Calculated properties

r2SCAN with spin–orbit coupling run on monoclinic lanthanum pyrosilicate (La2Si2O7) in C2/m, #12, holes in the valence band finished: maximum S²σ/τ at 300 K = 14 ×10¹⁰ W/(m K² s), maximum S²σ/τ at 600 K = 19 ×10¹⁰ W/(m K² s), maximum S²σ/τ at 900 K = 20 ×10¹⁰ W/(m K² s)